Calculated properties

wurtzite AlN [P63mc], O on N's site next to Zr on Al's site, charge -1, spin 1/2, about Cs symmetry, nucleus: Al with 4 N at 1.85 to 1.89 Å, 3.32 Å from the atom with the most spin, mean of 2 alike by PBEsol on HSE06 geometries (remark: the isotropic part lacks core polarization) -> isotropic ²⁷Al hyperfine coupling a 25.3 MHz, axial ²⁷Al hyperfine coupling b (A∥ = a + 2b) 1.36 MHz
Al3Cu2 [P-3m1], freestanding 1.09-nm-diameter nanowire oriented along the [0001] direction, 32-atom Al19Cu13 repeat unit by PBEsol on rescaled r2SCAN geometries (remark: not checked against measurements) -> excess energy over the bulk crystal (0 K, surplus atoms referred to Cu metal) 0.442 eV/atom, excess energy per nominal surface area (0 K, surplus atoms referred to Cu metal) 1.33 J/m²
diamond cubic elemental silicon, substitutional Pt impurity paired with a substitutional Ga impurity (Pt_Si–Ga_Si), charge 0, spin 1/2, about Cs symmetry, nucleus: Ga with 3 Si at 2.39 to 2.41 Å and 1 Pt at 2.50 Å, part of the defect, 2.5 Å from the atom with the most spin by HSE06 (remark: the isotropic part lacks core polarization) -> isotropic ⁶⁹Ga hyperfine coupling a -42.8 MHz, axial ⁶⁹Ga hyperfine coupling b (A∥ = a + 2b) 3.33 MHz
breakdown of IrCl(CO)3* into IrCl(CO)2* and CO* on an Ir(111) surface carrying a preadsorbed Si layer of 7.8 atoms per nm², surface cell area 1.03 nm² by harmonic transition-state theory on r2SCAN+rVV10//rev-vdW-DF2 (remark: the same calculation in rev-vdW-DF2 missed its lab check on clean surfaces' barriers; a bond is so stretched that an adsorbate may be little more than its pieces; it may split as it lands; the barrier may be far too high, as the path may not begin at the reactant's lowest pose; only an estimate, as no saddle converged; may be too fast, as any rise to the separated fragments isn't counted) -> log10 of the forward rate constant in s⁻¹ (200 °C) 6.2, log10 of the forward rate constant in s⁻¹ (300 °C) 7.4, log10 of the forward rate constant in s⁻¹ (400 °C) 8.2
thermal Ni(iPr-dad)2/O3 ALD process for Ni on Ni(111), doses: 10 Pa for 2 s then 100 Pa for 10 s, with 5 s purges, iPr-dad: 1,4-diisopropyl-1,4-diazabutadiene by a mean-field microkinetic model on RPBE//rev-vdW-DF2 (worse than guessing on published processes) (remark: this model missed its lab check; the growth of metal is probably false, as such processes give oxides; the model has no sink for the precursor's carbon, so any that stays limits growth; saturation is unsure, as dense layers rebuild the surface; no growth of Ni, with solid NiO favoured; that may be false, as this functional puts deposition too far uphill) -> net Ni growth per cycle (100 °C) 0.00 atoms/nm², net Ni growth per cycle (200 °C) 0.00 atoms/nm²
amorphous HfO2 on an amorphous Al2O3 substrate, Al atom (bonded to 5 O at 1.77 to 1.94 Å; 2.3 Å from the defect's centre; 2.1 Å into the amorphous Al2O3 from the interface) at interstitial H (charge +1; 1.9 Å into the amorphous Al2O3 from the interface) in a stack by r2SCAN ΔSCF on HSE06 geometries (remark: atoms' shifts narrowly missed their lab check; one small model of the interface; the frozen core made Al's shifts 12% off in test molecules) -> core-level Al 2p binding-energy shift (relative to the mean line inside the amorphous Al2O3 without the defect) 0.88 eV
palladium monosilicide [Pnma], freestanding 1.21-nm-thick (010)-oriented thin film, at 300 K, for charge transport in the [100] direction in a slab of 7 atomic planes by PBEsol on rescaled r2SCAN geometries (remark: not checked against measurements) -> ballistic conductance per width (Fermi level shifted by -0.2 eV) 6.93 G₀/nm, ballistic conductance per width (Fermi level shifted by -0.1 eV) 8.32 G₀/nm, ballistic conductance per width (Fermi level shifted by +0.1 eV) 8.00 G₀/nm, ballistic conductance per width (Fermi level shifted by +0.2 eV) 7.92 G₀/nm
interstitial H near the interface of SiO2 on the polar faces of 4H-SiC (model 3), 3.1 Å into the amorphous SiO2 from interface 1, the Si face, (0001), of 4H-SiC against SiO2, bonded to 1 O at charge +1, bonded to 1 Si at charge -1 by HSE06 (remark: one site in one model; its rebonding leaves an atom further out short of a bond; the defect moves or rebonds away from this site; its depth differs with its charge; this method missed its lab check) -> effective correlation energy U (charge 0) -0.34 eV
wurtzite gallium(III) nitride [P6_3mc], Zn on the Ga site paired with Al on the Ga site (Zn_Ga–Al_Ga), charge 0, spin 1/2, about C1 symmetry, nucleus: Ga with 4 N at 1.93 to 1.96 Å, 1.95 Å from the atom with the most spin, the highest in isotropic coupling's size of 3 such by PBEsol on HSE06 geometries (remark: the isotropic part lacks core polarization) -> isotropic ⁶⁹Ga hyperfine coupling a -45.8 MHz, axial ⁶⁹Ga hyperfine coupling b (A∥ = a + 2b) 1.79 MHz
diamond (carbon), interstitial C paired with a substitutional Be impurity (C_i–Be_C), lowest formation energy configuration for each q by HSE06 (remark: the spin is unsure) -> change in formation energy at a hydrostatic volume change of -1.5% (charge -2, Fermi level at the valence band top) 604 meV, change in formation energy at a hydrostatic volume change of +1.5% (charge -2, Fermi level at the valence band top) -596 meV, change in formation energy at -2% biaxial strain in the (001) plane in the most favourable orientation (charge -2, Fermi level at the valence band top) 481 meV, change in formation energy at +2% biaxial strain in the (001) plane in the most favourable orientation (charge -2, Fermi level at the valence band top) -2606 meV, change in formation energy at -1% strain under uniaxial stress along [110] in the most favourable orientation (charge -2, Fermi level at the valence band top) 59 meV, change in formation energy at +1% strain under uniaxial stress along [110] in the most favourable orientation (charge -2, Fermi level at the valence band top) -670 meV
cobalt monoaluminide [Pm-3m], migration of the P interstitial, highest-energy transition state of 3D migration, P with 2 Co and 3 Al neighbors, host Al off-site by r2SCAN (remark: run without spin, though r2SCAN would give the crystal moments; rough, from a coarse k-mesh) -> relaxation volume 24.0 Å³
gallium zinc oxide (amorphous, 2 Ga per 1 Zn), Ga atom (bonded to 4 O at 1.83 to 1.93 Å), undefected host, quenched structure no. 6 by LAK on r2SCAN geometries (remark: such values missed their lab check; a learned potential made the glass) -> quadrupole coupling C_Q of ⁷¹Ga 19.5 MHz
bulk GaSb (F-43m) in which 3.12% of the antimony sites are occupied by selenium (impurity density 5.5×10²⁰ cm⁻³), non-SOC calculation, ordered array of charge-neutral dopants, undoped r2SCAN+rVV10 cell parameters by LAK on r2SCAN geometries (remark: not checked against measurements) -> number of free electrons per dopant 1
molybdenum hemicarbide [Pbcn], migration of the vanadium interstitial, lattice constants a < c < b by r2SCAN -> Bader charge of V (in the lowest state) 0.87 e, magnetic moment of V (in the lowest state) 0 μB, relaxation volume (in the lowest state) 12.2 Å³, shortest V-C distance (in the lowest state) 2.20 Å, shortest V-Mo distance (in the lowest state) 2.27 Å
TaF5(a) → TaF4(a) + F(a) on Al-terminated Al3Ta(110) predosed to a coverage of 2.9 I atoms/nm², surface cell area 1.4 nm² by optB88-vdW//rev-vdW-DF2 (remark: the same calculation in rev-vdW-DF2 missed its lab check on clean surfaces' barriers; an adsorbed state may be short-lived) -> activation barrier from the adsorbed reactant 0.07 eV
moly disilicide [I4/mmm], freestanding 2.94-nm-thick (110)-oriented thin film, thickness: 13 atomic layers, top-side adsorbate: ordered N at 5.6 atoms/nm², temperature: 300 K, transport direction: [1-10] by PBEsol on rescaled r2SCAN geometries (remark: not checked against measurements) -> ballistic conductance per width 6.66 G₀/nm, ballistic conductance per cross-sectional area 0.176 ×10¹⁵ S/m², ratio to the bulk's ballistic conductance per area 1.44, ratio to the bulk's conductivity (at the same constant relaxation time) 0.903, ratio to the clean film's ballistic conductance (along the same crystal direction) 0.720
amorphous indium gallium zinc oxide with an atomic ratio of In:Ga:Zn = 1:4:1, O atom (bonded to 2 In, 1 Ga and 1 Zn; 3.67 Å from the defect) at interstitial H (charge +1; as a hydroxyl; nearest metals Ga at 2.3 Å, Ga at 2.4 Å, Ga at 2.7 Å, Ga at 3.0 Å and Ga at 3.0 Å) by r2SCAN (remark: not checked against measurements; a learned potential made the glass; without the cell's charged background, about 0.2 eV higher per unit of positive charge; with the core hole its sign may differ) -> initial-state O 1s binding-energy shift (relative to its element's mean in the defect-free film) 0.29 eV, initial-state O 1s binding-energy shift (relative to the same atom without the defect) 0.00 eV
Si(OH)3-OSi(CH3)3 (cluster model of a silylated oxide or low-k film) undergoing Si-O bond cleavage in water by HF with H3O⁺, reactants plus 3 explicit H2O, preformed etchant complex conc. 1 M, associative mechanism by PBE0-D3(BJ)/SMD//B3LYP-D4 (remark: this method missed its lab check) -> Gibbs energy of the third intermediate relative to the separated reactants (adduct, 25 °C) 37.3 kJ/mol, Gibbs energy of the fourth transition state relative to the separated reactants (Si-O breaks, 25 °C) 40.9 kJ/mol, Gibbs energy of the product complex relative to the separated reactants (25 °C) 12.0 kJ/mol
(0001) surface of β-Si3N4 bearing 6.0 NH2 and 6.0 NH per square nanometer, band of the twist of NH2 bonded to Hf and Si (mixed with the rock of NH2 bonded to Si; the higher in wavenumber of 2 such; one mode per cell) at the reacting site after the step N-H* + N-Hf(NH2)3* → (N)2Hf(NH2)2* + NH3 (earlier: HfCl4 binds at N-H and loses Cl as HCl, then NH3 replaces the grafted group's Cl with NH2, releasing HCl (three times)), cell area 1.5 nm² by r2SCAN+rVV10 (remark: the product may have lower forms) -> share of the named motion in the band 55 %
In vacancy near the interface of HfO2 on In-terminated InAs(001), within the InAs layer, 1.0 Å from its lower (001) face (cation-terminated) adjoining HfO2 at interface 2, first shell 2 As + 2 O by HSE06 (remark: one site in one model; the defect moves or rebonds away from this site) -> net spin moment (charge state +2) 1 μB, shortest distance across the vacancy, O-As (charge state +2) 1.76 Å, largest Hirshfeld spin of one atom, on In (charge state +2) 0.41 μB
amorphous indium gallium zinc oxide with an atomic ratio of In:Ga:Zn = 3:1:1, In atom (bonded to 5 O at 2.08 to 2.21 Å), undefected host, quenched structure no. 8 by LAK on r2SCAN geometries (remark: such values missed their lab check, which had only other elements; a learned potential made the glass) -> quadrupole coupling C_Q of ¹¹⁵In 277 MHz
the aqueous cleavage of the Si-O bond of Si(CH3)(OH)2-OSi(OH)3 (a cluster model of a low-k organosilicate) by H3PO4 with H3O⁺, 3 further explicit waters, etchant at 1 mol/L, its parts already together, an alternative to the lowest path found, associative path by ωB97M-V/C-PCM//B3LYP-D4 (remark: this method missed its lab check) -> Gibbs energy barrier at 25 °C (largest rise from the reactants or any minimum reached first) 80.1 kJ/mol
tantalum diboride [P6/mmm], fluorine trapped by the boron vacancy, F coordinated by 1 B, vacancy formation energy included, F from HF releasing H2, removed B referenced to elemental B by RPBE on rescaled r2SCAN geometries (remark: not checked against measurements; the real crystal is probably full of vacancies, unlike this ideal one) -> solution energy (without zero-point energy) 4.08 eV, solution energy (with zero-point energy from r2SCAN) 4.05 eV
3C-carborundum [F-43m], Rh on the Si site (Rh_Si), net spin moment: 1 μB for charge 0, 2 μB for charge -1 by HSE06 + one-dimensional multiphonon theory (remark: the carrier changes its orbital on the way; such values missed their lab check badly, and real capture can be far faster) -> direct multiphonon capture cross-section at 300 K (electron capture at charge 0) 2.3e-15 cm², direct multiphonon capture cross-section at 150 K (electron capture at charge 0) 3.1e-15 cm², direct multiphonon capture cross-section at 450 K (electron capture at charge 0) 2e-15 cm², direct multiphonon capture coefficient at 300 K (electron capture at charge 0) 4.8e-08 cm³/s, activation energy of the capture cross-section near 300 K (electron capture at charge 0) -0.01 eV
LaF3(0001) slab, reaction La* + 3 F* + 2 Hdmae(g) → La vacancy + LaF(dmae)2(g) + 2 HF(g) (dmae = 2-dimethylaminoethoxide) at a top La atom (originally bonded to 9 F), 1.33 nm² surface cell by ωB97M-V//r2SCAN+rVV10 (remark: r2SCAN+rVV10 missed its lab check on which materials etch) -> overall reaction energy per atom removed 6.72 eV
LaCl3(10-10) slab, reaction La(Me2amd)* + 2 Cl* → La vacancy + LaCl2(Me2amd)(g) (Me2amd = N,N'-dimethylacetamidinate) at a top La atom (originally bonded to 8 Cl), 1.96 nm² surface cell by ωB97M-V//r2SCAN+rVV10 (remark: not checked against measurements) -> desorption energy of the etch product 5.08 eV
oxygen vacancy in amorphous SnO2, site mean by HISS + transition-state theory with r2SCAN prefactors (remark: a learned potential made the glass; not checked against measurements; leaves out hops that are too fast for the theory, which lowers the mean) -> log10 of the lowest-barrier hop's rate per second (charge +2, the vacancy moves, at 100 °C) 1.2, log10 of the lowest-barrier hop's rate per second (charge +2, the vacancy moves, at 250 °C) 4.6, log10 of the lowest-barrier hop's rate per second (charge +2, the vacancy moves, at 400 °C) 6.5
reaction AlH3(N(CH3)3)* → AlH2(N(CH3)3)* + H* on Al/Ir-terminated IrAl(110) precovered with 15.6 Ir per nm², surface cell area 1.02 nm² by harmonic transition-state theory on rev-vdW-DF2 (remark: this method missed its lab check on clean surfaces' barriers; a bond is so stretched that an adsorbate may be little more than its pieces; an adsorbed state may be short-lived; it may split as it lands; may be too fast, as any rise to the separated fragments isn't counted) -> log10 of the forward rate constant in s⁻¹ (200 °C) 12.2, log10 of the forward rate constant in s⁻¹ (300 °C) 12.3, log10 of the forward rate constant in s⁻¹ (400 °C) 12.4
attack of HF(aq) that breaks the Si–N bond of SiF3-N(SiH3)2 (a cluster representing silicon nitride), associative path, 1 extra explicit water, 1 M etchant by PBE0-D3(BJ)/SMD//B3LYP-D4 (remark: this method missed its lab check; the change with temperature is unreliable; ωB97M-V's Si-N barriers are far below those from measured etch rates) -> log10 of the Eyring rate per bond in s⁻¹ (80 °C, 1 mol/L of etchant) 1.6
antiferrodistortive strontium titanium oxide, Ru on the Ti site (Ru_Ti), charge -1, spin 1/2, about C4h symmetry, nucleus: Ru with 6 O at 1.99 to 2.03 Å, part of the defect and with the most spin by HSE06 (remark: some of the distortion may be the host's own) -> net spin on the atom (in its Voronoi cell) 0.795 electrons, net s spin on the atom (in its PAW sphere) 0.003 electrons, net p spin on the atom (in its PAW sphere) 0.003 electrons, net d spin on the atom (in its PAW sphere) 0.773 electrons
interstitial H near the interface of pseudomorphic Si on Si0.75Ge0.25(001), depth 2.7 Å in Si0.75Ge0.25 (interface 1), 2-fold Si coordination for q = +1, 1-fold for q = -1 by HSE06 (remark: one site in one model; a metastable level; this method missed its lab check) -> transition level above valence band of Si0.75Ge0.25 (+1/0) 0.73 eV, transition level below conduction band of Si0.75Ge0.25 (+1/0) 0.28 eV, transition level above valence band of Si (+1/0) 0.89 eV, transition level below conduction band of Si (+1/0) 0.09 eV, transition level above valence band of Si0.75Ge0.25 (0/-1) 0.43 eV, transition level below conduction band of Si0.75Ge0.25 (0/-1) 0.58 eV
interstitial H near the interface of Al2O3 on cation-terminated In0.5Ga0.5As(001), 0.1 Å into the amorphous Al2O3 from interface 1, the upper cation-terminated (001) face of In0.5Ga0.5As against Al2O3, bonded to 1 O at charge +1, bonded to 1 O at charge -1, Fermi level at the VBM of In0.5Ga0.5As, against H2 molecules by r2SCAN (remark: one site in one model; its depth differs with its charge; not checked against measurements) -> formation energy (charge +1) -0.41 eV